Simulation summary

single tungsten adatom on tungsten (110) with tin on a quarter of the top-layer lattice sites by r²SCAN+rVV10 (remark: the added element's arrangement is assumed) => distance to the nearest W atom (at its lowest site) 2.47 Å, height above the clean surface's outermost atom (at its lowest site) 1.24 Å, Bader charge (at its lowest site) -0.19 e, magnitude of its Hirshfeld spin moment (at its lowest site) 0.00 μB